formula & symmetry & system & theory & remark & result & measured \\
\hline
CrSe2 & P63/mmc & - & r2SCAN+rVV10 & - & layer thickness z$_{max}$ − z$_{min}$ from atomic coordinates 3.15 angstrom; stacking period per layer in the parent crystal 6.43 angstrom; shortest interlayer contact 3.78 angstrom & - \\
monoclinic ordered In$_{0.25}$Ga$_{0.75}$N & No. 8 & point defect N$_{\mathrm{Ga}}$, site 2a at 0.5 0 0.5, in equilibrium with the phases into which the crystal would decompose & r2SCAN with HSE06 band edges & further charges may be stable & formation energy ΔE$_f$ with the Fermi level at the center of the bandgap 5.91 eV & - \\
inverse spinel MgGa2O4 & Imma & O vacancy, site 8i at 0.24 0.25 0.0 & DD-RSH-CAM & further charges may be stable & double donor level (2+/+) above E$_v$ 4.16 eV; double donor level (2+/+) below E$_c$ 1.97 eV; donor level (+/0) above E$_v$ 4.23 eV; donor level (+/0) below E$_c$ 1.91 eV & - \\
BaYCuTe3 & Cmcm & (011) surface, ending in Cu over Te, from the bulk band edges & r2SCAN+rVV10 & - & ionization potential (IP) 5.0 eV & - \\
orthorhombic Ta$_2$ZrC$_3$(001) surface & No. 71 & a half layer of ZrC termination above TaC & r²SCAN & - & vacuum work function 2.6 eV & - \\
S8O & Pca21 & - & r2SCAN+rVV10 & - & E$_{hull}$ 48 meV/atom; E$_{coh}$ per atom 3.18 eV/atom; crystal density 2.17 g/cm³ & density 2.13 g/cm³ \\
orthorhombic PtSr$_3$Ba & No. 36 & - & r2SCAN+rVV10 & - & energy per unit area required to peel a layer from the bulk 46.1 meV/Å^2; E$_{exfoliation}$ 283 meV/atom; monolayer DOS at E$_F$ 0.77 per eV per atom; single-layer work function Φ 2.47 eV; layer thickness z$_{max}$ − z$_{min}$ from atomic coordinates 5.13 angstrom & - \\
CoIn2SnO6 & R3 & - & r²SCAN & - & average volume per atom 12 Å3/atom & - \\